Simulation summary

According to DFT-LDA, Mg3 Si2 (P43212, No. 96) (remark: doubtful: it includes the strain energy of another functional's geometry) has a formation energy of -0.05 eV/atom.
According to PET-MAD-S 1.6 (machine-learned potential), La5 S1 Se3 Tl1 (Cm, No. 8) has a formation energy of -1.93 eV/atom.
At the DFT-LDA level, Au2 Mg1 Sc1 (Fm-3m, No. 225) (remark: doubtful: it includes the strain energy of another functional's geometry) shows a formation energy of -0.78 eV/atom.
According to r2SCAN meta-GGA, Ca1 Cu1 La1 Te3 (P21/m, No. 11) has a formation energy of -1.39 eV/atom.